Computed values

phosphorus-doped oxide (PSG) with 1 P per 8 Si (Si32P4O74 cell), reaction P-O + H2 → P-H + H-O of one molecule with one P-O bond, at one 1.58 Å bond picked for a low product, with the attacked P bonded to 4 O, and the leaving O to 1 P and 1 Si at an angle of 147° to the bond, with the molecule beside it, before it reacts
functional: r2SCAN+rVV10
remark: the glass is a bond-switching model
q_Bader(attacked P): 3.76 e
Bader charge q(O) of the leaving atom: -1.60 e
Bader charge on the attacking H atom of the molecule: -0.02 e
AIM charge on the hydrogen atom being transferred: 0.03 e

Mo(C6H6)2 adsorbed on O-precovered Mo(110) with 4.6 O atoms per nm², 1.75 nm² of surface per periodic cell
functional: rev-vdW-DF2
d(C_ads–Mo_surf), shortest: 2.27 Å
longest Mo-C bond length in the adsorbate: 2.50 Å
longest carbon-carbon bond length in the adsorbate: 1.49 Å

amorphous SiO2/monolayer MoS2 stack, Si atom (bonded to 4 O at 1.61 to 1.64 Å; 1.9 Å into the amorphous SiO2 from the interface) in a stack
functional: r2SCAN ΔSCF on HSE06+D3(BJ) geometries
remark: atoms' shifts narrowly missed their lab check; one small model of the interface; the frozen core made Si's shifts 12% too large in test molecules
Si 2p XPS peak shift towards higher binding energy from the average position inside the amorphous SiO2: -0.38 eV

adsorbed layer of N(CH3)2 on Si-terminated CoSi2(111), 1.12 nm² of surface per periodic cell
functional: rev-vdW-DF2
remark: not checked against measurements; the surface itself rearranges; at best metastable in rev-vdW-DF2; a forced packing, past saturation
coverage-dependent average formation energy per adsorbate, θ = 7.2 nm⁻², relative to CH4, NH3 and H2 in the gas phase: 2.47 eV

Pca2_1 ZrO2 (101) slab in vacuum (8 cation layers), c as the polar axis, O exchanged for F on the negative surface and F⁻ adsorbed on the positive surface, 1 of each per 1×2 cell of area 74 Å²
functional: r2SCAN+rVV10
remark: not checked against measurements
mean cation Bader charge QB in cation layer 1 from the positively polarised surface: 2.64 e
mean cation Bader charge QB in cation layer 2 from the positively polarised surface: 2.66 e
mean cation Bader charge QB in cation layer 3 from the positively polarised surface: 2.68 e
mean cation Bader charge QB in cation layer 4 from the positively polarised surface: 2.68 e
mean cation Bader charge QB in cation layer 5 from the positively polarised surface: 2.68 e
mean cation Bader charge QB in cation layer 6 from the positively polarised surface: 2.69 e

RuCp2 adsorbed on Ru(10-15) precovered with 1.8 (Cp) per nm², 1.69 nm² of surface per periodic cell
functional: r2SCAN+rVV10//rev-vdW-DF2
remark: the same calculation in rev-vdW-DF2 missed its lab check on clean surfaces
ΔE_ads (negative for stable adsorption): -2.43 eV

MgO (space group Fm-3m), N on O's site, charge +2, spin 1/2, about C2v symmetry, nucleus: O with 1 N at 1.46 Å and 4 Mg at 1.98 to 2.29 Å, 1.46 Å from the atom with the most spin
functional: DFT-HSE06
remark: this charge is never the stable one
isotropic part of the ¹⁷O hyperfine tensor: -13.4 MHz
A_dip(¹⁷O) (A∥ = A_iso + 2A_dip): -24.2 MHz
CQ(¹⁷O): -13.6 MHz
quadrupole asymmetry parameter: 0.30
spin density integrated over the atom's Voronoi cell: 0.124 electrons
s-projected spin magnetization within the atom's PAW sphere: 0.002 electrons

a shorted capacitor of wurtzite Al0.67Sc0.33N (0001) between Mo(110) electrodes, 10 cation planes thick, ordered alloy with zigzag chains of the rarer cation, bcc Mo strained to fit the film, abrupt single-domain model
functional: r2SCAN+rVV10
remark: not checked against measurements
electrode ε2 (lower principal value, matched to film, tensile +): -4.3 %
first principal strain ε1 of the electrode lattice-matched to the film (tension positive): 3.6 %

GaN (gallium nitride), H_{i}–Va_{Ga} complex, charge +1, spin 3/2, about Cs symmetry, nucleus: N with 4 Ga at 1.94 to 1.96 Å, 2.99 Å from the atom with the most spin, mean of 4 alike
functional: r2SCAN on HSE06 geometries
remark: a state with opposed spins is lower; the ground state is unsure; in a test radical the isotropic part was over 25% off the all-electron value
¹⁴N isotropic hyperfine coupling constant: 1.80 MHz
dipolar hyperfine coupling T of ¹⁴N (A∥ = A_iso + 2T): 0.97 MHz

product adduct in the gas-phase ligand-exchange reaction of Al(C2H5)3 with SiH2Cl2 to give Al(C2H5)2Cl and SiH2ClCH2CH3, 2S+1 = 1
functional: ωB97X-D3(BJ)
S − ΣS(free reactants) at 298 K, 1 bar: -169.6 J/(mol K)
Al–Cl distance for the extra bond between the two reactants: 2.53 Å
Al-Cl MBO (additional reactant–reactant bond): 0.34
Hirshfeld charge of the first reactant fragment: 0.00 e

a-HfSiO4, one N2 molecule, most stable site in a single supercell, center 2.97 Å from the nearest unperturbed host atom, shortest guest–host distance d(N–Hf) = 2.65 Å
functional: r2SCAN on r2SCAN+rVV10 geometries
remark: not checked against measurements; a learned potential made the glass
E_sol (vs. free gas, < 0 if bound): -0.12 eV

Si3H8 on the (101) face of low-cristobalite SiO2 bearing 4.9 single silanol groups per nm², molecular adsorption, coverage 0.61 nm⁻²
functional: r2SCAN+rVV10
adsorption-induced deformation energy of the surface: 0.01 eV
E_def(adsorbate): 0.02 eV
interaction energy of the strained adsorbate and surface in the distortion/interaction analysis: -0.51 eV
non-local dispersion part of the adsorption energy: -0.31 eV

reaction Ru(EtCp)2(g) + Al(C2H5)3(g) → RuAl(s) + 2 cyclo[C(CHCH3)CHCHCHCH](g) + 3/2 C2H4(g) + 3/2 C2H6(g) + H2(g)
functional: ωB97M-V with measured sublimation enthalpies and rev-vdW-DF2's formation energy of the solid
remark: this method missed its lab check
heat of reaction at 298 K (ΔH): 1.59 eV

antipolar Pbca phase of Hf0.25Zr0.75O2 with uncompensated oxygen vacancies at 6.25% of the oxygen sites, relaxed lattice parameters and positions (zero stress), one Zr24Hf8O60 SQS, no configurational averaging
functional: HSE06 on r2SCAN+rVV10 geometries
remark: not checked against measurements
highest occupied electronic level measured from that of the polar Pca2_1 structure, with energies lined up at the anions: -0.47 eV
E_CBM − E_CBM(polar Pca21 phase), aligned at the anions: 0.02 eV

OH⁻-mediated Sn–O bond scission in the SnO2 model cluster Sn(OH)3-OSn(OH)3 in water, no further explicit waters, etchant at 1 mol/L, hydrolysis
functional: ωB97M-V/C-PCM//B3LYP-D4
remark: this method missed its lab check; the change with temperature is unreliable; the metal has fewer neighbors than in many solids, so may react far more easily than its film; the metal may hold too few waters; with so few waters the separated reactants lie too high, so the etchant seems too reactive; ωB97M-V's barriers on metals are below measured ones; forms with a further bridge, which can be much lower, were left out
log₁₀(k_TST/s⁻¹) per bond (80 °C, [etchant] = 1 M): -3.9

reaction cyclo[C(CH3)(O)CHCHCHCH]* → (MeCp)* + O* on Ir(111)
functional: harmonic transition-state theory on rev-vdW-DF2
remark: this method missed its lab check on barriers
log₁₀ of the forward rate constant kf (s⁻¹) at 200 °C: 3.8
log₁₀ of the forward rate constant kf (s⁻¹) at 300 °C: 5.5
log₁₀ of the forward rate constant kf (s⁻¹) at 400 °C: 6.6
log10 of the reverse rate constant in s⁻¹ at 300 °C, per site at unit coverages: 1.5

MoO2Br2 + SiH4 → MoO2(SiH3)Br + HBr silylation transition state in the gas phase, singlet reaction channel
functional: ωB97X-D3(BJ)
length of the forming H–Br bond: 1.55 Å
forming-bond H-Br Mayer BO: 0.61

the aqueous equilibrium [Ag(CN)3]²⁻ + CN⁻ ⇌ [Ag(CN)4]³⁻, ligand, in any protonation state: cyanide
functional: LC-ωPBE-D3(BJ)/SMD//B3LYP-D4 with no outer waters
remark: the same calculation in ωB97M-V/SMD missed its lab check; the method's mean absolute error on like measurements is 8.8 log units
log stability constant (log₁₀ K) at 25 °C: -1.4

reaction WO2Cl2(g) + 5 SiH3N(CH3)2(g) → WSi2(s) + 5 CH3NCH2(g) + SiCl2(g) + 2 SiO(g) + 10 H2(g)
functional: ωB97M-V with measured sublimation enthalpies and rev-vdW-DF2's formation energy of the solid
remark: this method missed its lab check
heat of reaction at 298 K (ΔH): 8.03 eV

polar o-Hf0.5Zr0.5O2 with 6.25% of the cations replaced by Ge, -2% biaxial strain relative to the polar phase's (001) plane, lowest-energy orientation for this phase, one Hf15Zr15Ge2O64 SQS cell
functional: DFT-r2SCAN
remark: not checked against measurements
energy above the polar Pca2_1 film: -5.6 meV per formula unit

a-HfAl2O5, one He atom, at the bottleneck of one simulation cell, within a ring of 4 Al, 2 Hf and 6 O, centered 1.55 Å from the nearest atom of the unperturbed glass, shortest contact He···O 2.06 Å
functional: transition-state theory on r2SCAN+rVV10
remark: not checked against measurements; a learned potential made the glass; uncertain by an order of magnitude or more; a real film may be far more permeable
log_10 of the 25 °C dilute-gas permeability through that cell, expressed in mol s⁻¹ m⁻¹ Pa⁻¹: -33.4
log_10 of the 200 °C dilute-gas permeability through that cell, expressed in mol s⁻¹ m⁻¹ Pa⁻¹: -26.0
log_10 of the 400 °C dilute-gas permeability through that cell, expressed in mol s⁻¹ m⁻¹ Pa⁻¹: -22.2

Hf0.5Zr0.5O2 in the tetragonal P42/nmc structure with Sc replacing 6.25% of the cations, charge-balanced by vacancies on 1.56% of the O sites, -2% biaxial strain relative to the polar phase's (001) plane, lowest-energy orientation for this phase, one Hf15Zr15Sc2O63 SQS cell
functional: HSE06 on r2SCAN+rVV10 geometries
remark: the same calculation in r2SCAN+rVV10 missed its lab check
energy above the polar Pca2_1 film: 25.7 meV per formula unit

monoclinic HfO2 (space group P21/c), interstitial Ir, net spin 0 μB at charge +1 and 1 μB at charge 0
functional: HISS
remark: one charge is never the lowest (negative U); the host also self-traps holes; such values missed their lab check
emission FWHM at 0 K for hole capture in charge state 0: 0.54 eV

wurtzite AlN with Zr on 6.25% of the cation sites and compensating vacancies on 2.08% of the cation sites, stress-free, one quasi-random Al44Zr3N48 cell
functional: DFT-HSE06
longitudinal acoustic velocity along c (open circuit): 10.16 km s⁻¹

a-InGaZnO4 at a low density of 5.53 g/cm³, O atom (neighbours Zn at 1.93 Å (which has 4 O), Zn at 2.01 Å (4 O), In at 2.17 Å (5 O), In at 2.43 Å (5 O)), quenched sample no. 1, free of defects, convolved with a 1 eV broadening function, energies calibrated on the observed peak of ZnO
functional: LAK with a full core hole on r2SCAN geometries
remark: not checked against measurements; a learned potential made the glass
maximum cross-section σ_max of the 1st of 2 O K-edge absorption peaks: 0.93 Mb
O K-edge XANES peak height (absolute cross section, 2nd of 2 peaks): 0.54 Mb

Zn + Bi system (two neutral atoms in free space), lowest state found, E(AB) − E(A) − E(B)
functional: scalar-relativistic LDA
remark: not checked against measurements; lacks spin-orbit coupling, which matters here
interatomic potential at 1.1 Å: 129.1 eV
interatomic potential at 1.2 Å: 81.46 eV
interatomic potential at 1.3 Å: 51.75 eV
interatomic potential at 1.4 Å: 33.03 eV
interatomic potential at 1.5 Å: 21.04 eV
interatomic potential at 1.6 Å: 13.28 eV

O vacancy with added 2 H near the interface of orthorhombic Hf0.5Zr0.5O2(100) on amorphous SiO2, depth into orthorhombic Hf0.5Zr0.5O2 from interface 1: 0.3 Å
functional: DFT-HSE06
remark: one site in one model; a metastable level; includes a wider rearrangement of the stack; this method missed its lab check
CTL (+2/+1) relative to the o-Hf0.5Zr0.5O2 VBM: 4.78 eV
CTL (+1/0) relative to the o-Hf0.5Zr0.5O2 VBM: 3.00 eV

TiO2 (anatase, 8 f.u. cell, 4 Si in place of Ti), one quasi-random structure, cell and atomic positions fully optimized
functional: DFT (LDA)
remark: the same calculation in r2SCAN+rVV10 missed its lab check; these methods wrongly put other TiO2 phases below rutile
total-energy difference (this phase minus rutile): 51.3 meV per formula unit

beta-silicon nitride, O_{N}–C_{Si} complex, charge -2, spin 1/2, on the N site with 3 Si at a mean 1.74 Å, about C1 symmetry, nucleus: Si with 1 O at 1.64 Å, 3 N at 1.75 to 2.08 Å and 1 C at 1.95 Å, 1.95 Å from the atom with the most spin
functional: DFT-HSE06
spin density integrated over the atom's Voronoi cell: -0.004 electrons
s-projected spin magnetization within the atom's PAW sphere: -0.004 electrons
p-projected spin magnetization within the atom's PAW sphere: -0.008 electrons
d-orbital spin population in the atom's PAW sphere: 0.001 electrons

S atom loss from gaseous MoSCl4 to form MoCl4
functional: PBE0-D3(BJ)//ωB97X-D3(BJ)
remark: not checked against measurements
dissociation energy at 0 K: 2.70 eV

O + Tl system (two neutral atoms in free space), lowest-energy state found, classical scattering from the repulsive branch, as a function of c.m. collision energy
functional: scalar-relativistic MP2
remark: not checked against measurements
momentum-transfer cross section at 100 eV: 3.24 Å²
momentum-transfer cross section at 300 eV: 1.97 Å²
momentum-transfer cross section at 1000 eV: 1.01 Å²
momentum-transfer cross section at 3000 eV: 0.488 Å²

aqueous equilibrium [MoO(OH)3(H2O)] + Cl⁻ + H⁺ ⇌ [MoOCl(OH)2(H2O)2]
functional: PBE0-D3(BJ)/SMD//B3LYP-D4 with 12 explicit outer waters
remark: not checked against measurements, and ωB97M-V/SMD's mean absolute error on binding constants is 1.8 log units
logarithm of the equilibrium constant (log_10 K) at 25 °C: -0.8